1. wurtzite gallium nitride, Mn-for-Ga substitution neighboring a Zn-for-Ga substitution (MnGa–ZnGa): r2SCAN complex binding energy for Mn_Ga^+2 + Zn_Ga^-1 -> (Mn_Ga-Zn_Ga)^+1 (> 0 is attractive) 1.06 eV, complex binding energy for Mn_Ga^+1 + Zn_Ga^-1 -> (Mn_Ga-Zn_Ga)^0 (> 0 is attractive) 0.63 eV, complex binding energy for Mn_Ga^0 + Zn_Ga^-1 -> (Mn_Ga-Zn_Ga)^-1 (> 0 is attractive) 0.19 eV, complex binding energy for Mn_Ga^-1 + Zn_Ga^-1 -> (Mn_Ga-Zn_Ga)^-2 (> 0 is attractive) -0.48 eV
2. V2O5 [Cmcm], N on O's site, site 8f at 0 0.25 0.57: HSE06 charge-state transition level (+3/+2) referenced to the VBM 2.50 eV, charge-state transition level (+3/+2) under the CBM 1.20 eV
3. Mg3Nb6O11 [P-3m1, no. 164], (0001) slab, Mg termination above 3 O, from the bulk band edges: HSE06 E_vac − E_CBM 2.91 eV
4. barium hexafluoroplumbate [R-3, no. 148], H interstitial (H_i): DD-RSH-CAM charge-state transition level (+1/-1) referenced to the VBM 6.52 eV, charge-state transition level (+1/-1) under the CBM 1.95 eV
5. Ga2O3 [C2/m], Mg migration by the vacancy mechanism, β-phase, on Ga's site, paired with a vacancy of Ga, charge -4: HSE06 (remark: The guest and the vacancy have formal charges of one sign, so they may repel, and be kept together only by the definition) migration energy barrier along the [0 1 0] direction 2.02 eV, highest saddle-point energy for solute jumps 1.94 eV
6. LuTe2Tl [R-3m, no. 166], F-for-Te substitution (FTe): r2SCAN+rVV10 with HSE06 band edges N_unpaired (q = +1) 0.00, N_unpaired (q = 0) 1
7. ordered In0.5Al0.5Sb [I-42d, no. 122], Sb-site vacancy (VSb): r2SCAN+rVV10 with HSE06 band edges (remark: further charges may be stable) charge-state transition level (+1/-1) referenced to the VBM 0.56 eV, charge-state transition level (+1/-1) under the CBM 0.77 eV, charge-state transition level (-1/-3) referenced to the VBM 1.04 eV, charge-state transition level (-1/-3) under the CBM 0.29 eV
8. bismuth copper oxyselenide [P4/nmm, no. 129], Bi-on-Cu antisite defect (BiCu): r2SCAN with HSE06 band edges (remark: further charges may be stable) charge-state transition level (+2/+1) referenced to the VBM 1.13 eV, charge-state transition level (+2/+1) under the CBM 0.00 eV, charge-state transition level (+1/0) referenced to the VBM 1.13 eV, charge-state transition level (+1/0) under the CBM 0.00 eV
9. Heusler Co2SnZr [Fm-3m, no. 225], (111) slab, half a layer of Zr termination above Co: r2SCAN local magnetic moment of the topmost Co atoms 1.36 μ_B
10. cubic boron nitride, C-for-N substitution neighboring a C-for-N substitution (CN–CN): HSE06 complex binding energy for C_N^0 + C_N^+1 -> (C_N-C_N)^+1 (> 0 is attractive) 1.08 eV, complex binding energy for C_N^0 + C_N^0 -> (C_N-C_N)^0 (> 0 is attractive) 1.30 eV, complex binding energy for C_N^-1 + C_N^0 -> (C_N-C_N)^-1 (> 0 is attractive) 0.63 eV, complex binding energy for C_N^-1 + C_N^-1 -> (C_N-C_N)^-2 (> 0 is attractive) -0.83 eV
11. Pd3PtS4 [P42/m, no. 84], (121) slab, S termination above S and Pt: r2SCAN mean tensile surface stress (τ11 + τ22)/2 0.7 N/m
12. monoclinic HfO2 [P21/c], Sn on Hf's site next to Ta on Hf's site: HSE06 (remark: some electrons of Sn_Hf–Ta_Hf(-3) may be the host's own) μ_spin(q = -3) 2 μ_B
13. tin(II) oxide carbodiimide [Pccn, no. 56], O-site vacancy (VO), assuming phase equilibrium with the bulk decomposition products: r2SCAN with HSE06 band edges (remark: further charges may be stable) formation energy for EF in the middle of the band gap 1.45 eV
14. alpha-PbO2-type germanium dioxide, Ga-for-Ge substitution (GaGe), growth conditions most conducive to defect formation: r2SCAN with HSE06 band edges (remark: further charges may be stable) E_form at the VBM (q = 0) 1.79 eV, E_form at the VBM (q = -1) 3.00 eV
15. CsSe3TbZn [Cmcm, no. 63], Cs-on-Tb antisite defect (CsTb), growth conditions most conducive to defect formation: r2SCAN+rVV10 with HSE06 band edges (remark: further charges may be stable) E_form at the VBM (q = 0) 2.90 eV, E_form at the VBM (q = -1) 3.62 eV, E_form at the VBM (q = -2) 4.83 eV
16. Heusler MnRh2Sn, (111) slab, half a layer of Mn termination above Rh: r2SCAN Δz of surface Mn (positive away from the slab center) -0.17 angstrom
17. monoclinic ZrO2 [P21/c], Mg on Zr's site next to N on O's site: HSE06 (remark: Mg_Zr–N_O(+5) has rearranged away from the named sites; Mg_Zr–N_O(+5) may not be converged) metastable charge-state transition level (+5/+4) referenced to the VBM 1.83 eV, metastable charge-state transition level (+5/+4) under the CBM 3.38 eV
18. Y3AgAu2In3 [P-62m], (11-21) surface, ending in AgIn over Y: r2SCAN WF 4.07 eV
19. calcium scandate [Fd-3m, no. 227], Zr-for-Sc substitution (ZrSc): r2SCAN with HSE06 band edges (remark: further charges may be stable) N_unpaired (q = +1) 0.00, N_unpaired (q = 0) 1
20. V0.75Ge0.25O2 [Pmma], random alloy: r2SCAN+U mean absolute spin magnetic moment within V atomic spheres 0.84 μ_B
21. Al0.254Pt0.746 [Fm-3m], random alloy: r2SCAN ΔHf -0.61 eV atom⁻¹
22. Cd2Gd [P6/mmm, no. 191], (10-10) slab, Cd termination above Gd: r2SCAN WF 4.22 eV